Calculations on orthorhombic GaTlO2 (#46) with r²SCAN, averaged at 300 K yield a mean hole effective mass m_h* of 1.63 m₀.

Calculations on tetragonal GaZn2LiO4 (#121) with a calculation of effective masses (r²SCAN on HSE06's structure, without spin-orbit coupling) yield a mean hole effective mass m_h* of 1.82 m₀, an electron DOS mass of 0.30 m₀, an effective electron mass m_n* in the direction of lowest mass of 0.30 m₀, a maximum directional electron effective mass of 0.31 m₀, an energy separation to the next conduction band at the CBM of 3.97 eV and a density of states effective mass of holes m_dh of 3.30 m₀.

With r²SCAN+rVV10, averaged at 300 K, we obtain for trigonal Ir2CaP2 (#154) a mean hole effective mass m_h* of 0.90 m₀.

Calculations on BaHBr (P4/nmm) with r²SCAN+rVV10, averaged at 300 K yield a mean hole effective mass m_h* of 1.12 m₀.

With r²SCAN, averaged at 300 K, we obtain for hexagonal InTe (#194) a mean hole effective mass m_h* of 0.24 m₀. In experiments on InTe (tetragonal, I4/mcm), the hole mass is 0.26 m_e.

Calculations on trigonal PbSr2Se3 (#164) with r²SCAN+rVV10, averaged at 300 K yield a mean hole effective mass m_h* of 0.59 m₀.

Calculations on tetragonal MoHgO4 (#88) with r²SCAN, averaged at 300 K yield a mean hole effective mass m_h* of 3.47 m₀.

With r²SCAN, averaged at 300 K, we obtain for rhombohedral InSCl (#166) a mean hole effective mass m_h* of 1.54 m₀.

Calculations on tetragonal CuAgBaGeSe4 (#82) with r²SCAN, averaged at 300 K yield a mean hole effective mass m_h* of 1.10 m₀.

Calculations on orthorhombic In2Sr3P4 (#58) with r²SCAN+rVV10, averaged at 300 K yield a mean hole effective mass m_h* of 0.48 m₀.

Calculations on monoclinic SiAsH (#11) with r²SCAN+rVV10, averaged at 300 K yield a mean hole effective mass m_h* of 0.49 m₀.

Calculations on Hg3In2Se6 (R3) with r²SCAN+rVV10, averaged at 300 K yield a mean hole effective mass m_h* of 1.19 m₀.

Calculations on hexagonal NbCaAsSe (#186) with a calculation of effective masses (r²SCAN on HSE06's structure, without spin-orbit coupling) yield a mean hole effective mass m_h* of 0.35 m₀, an electron DOS mass of 4.56 m₀, an effective electron mass m_n* in the direction of lowest mass of 0.54 m₀, a maximum directional electron effective mass of 1.40 m₀, an energy separation to the next conduction band at the CBM of 0.59 eV and a density of states effective mass of holes m_dh of 0.33 m₀.

With r²SCAN+rVV10, averaged at 300 K, we obtain for rhombohedral CrRbSe2 (#166) a mean hole effective mass m_h* of 1.95 m₀.

Calculations on tetragonal PbNa2SeBr2 (#139) with r²SCAN, averaged at 300 K yield a mean hole effective mass m_h* of 0.18 m₀.

With r²SCAN, averaged at 300 K, we obtain for trigonal Mn5CaAs4 (#164) a mean hole effective mass m_h* of 0.32 m₀.